DFT results

crystal	space group	functional	result
rhombohedral Rb₂Ba(SeO₃)₂	R-3m	r2SCAN + SOC	VB spin splitting 0.00 meV; valence-band spin-splitting coefficient α 0.00 eV Å; CB spin splitting 0.00 meV; spin-splitting coefficient αCB 0.00 eV Å
CaNbO4	P-1	r2SCAN + SOC	VB spin splitting 0.00 meV; valence-band spin-splitting coefficient α 0.00 eV Å; CB spin splitting 0.00 meV; spin-splitting coefficient αCB 0.00 eV Å
monoclinic C₁₄H₈N₂	P2₁/c	r2SCAN + SOC	VB spin splitting 0.00 meV; valence-band spin-splitting coefficient α 0.00 eV Å; CB spin splitting 0.00 meV; spin-splitting coefficient αCB 0.00 eV Å
monoclinic SrGe₇N₁₀	Pc	r2SCAN + SOC	VB spin splitting 0.00 meV; CB spin splitting 0.00 meV
cubic LiCa₂MnH₆	Fm-3m	r2SCAN + SOC	VB spin splitting 0.00 meV; valence-band spin-splitting coefficient α 0.00 eV Å; CB spin splitting 0.00 meV; spin-splitting coefficient αCB 0.00 eV Å
SrLaAgS3	C2/m	r2SCAN + SOC	VB spin splitting 0.00 meV; valence-band spin-splitting coefficient α 0.00 eV Å; CB spin splitting 0.00 meV; spin-splitting coefficient αCB 0.00 eV Å
SrCuInSe3	P21/m	r2SCAN + SOC	VB spin splitting 0.00 meV; valence-band spin-splitting coefficient α 0.00 eV Å; CB spin splitting 0.00 meV; spin-splitting coefficient αCB 0.00 eV Å
triclinic K₄SnO₄	P-1	r2SCAN + SOC	VB spin splitting 0.00 meV; valence-band spin-splitting coefficient α 0.00 eV Å; CB spin splitting 0.00 meV; spin-splitting coefficient αCB 0.00 eV Å
LaAuS2	Pnnm	r2SCAN + SOC	VB spin splitting 0.00 meV; valence-band spin-splitting coefficient α 0.00 eV Å; CB spin splitting 0.00 meV; spin-splitting coefficient αCB 0.00 eV Å
BaSi(PO4)2	C2/m	r2SCAN + SOC	VB spin splitting 0.00 meV; valence-band spin-splitting coefficient α 0.00 eV Å; CB spin splitting 0.00 meV; spin-splitting coefficient αCB 0.00 eV Å
monoclinic SrCuN	C2/c	r2SCAN + SOC	VB spin splitting 0.00 meV; valence-band spin-splitting coefficient α 0.00 eV Å; CB spin splitting 0.00 meV; spin-splitting coefficient αCB 0.00 eV Å
monoclinic GeAs	-	r2SCAN + SOC	VB spin splitting 0.00 meV; valence-band spin-splitting coefficient α 0.00 eV Å; CB spin splitting 0.00 meV; spin-splitting coefficient αCB 0.00 eV Å
triclinic C₉H₈N₂O	P-1	r2SCAN + SOC	VB spin splitting 0.00 meV; valence-band spin-splitting coefficient α 0.00 eV Å; CB spin splitting 0.00 meV; spin-splitting coefficient αCB 0.00 eV Å
triclinic La₂W₂O₉	-	r2SCAN + SOC	VB spin splitting 0.00 meV; valence-band spin-splitting coefficient α 0.00 eV Å; CB spin splitting 0.00 meV; spin-splitting coefficient αCB 0.00 eV Å
Rb6InP3	P1	r2SCAN + SOC	VB spin splitting 0.00 meV; CB spin splitting 0.00 meV
monoclinic AgCd₂PaO₆	C2/m	r2SCAN + SOC	VB spin splitting 0.00 meV; valence-band spin-splitting coefficient α 0.00 eV Å; CB spin splitting 0.00 meV; spin-splitting coefficient αCB 0.00 eV Å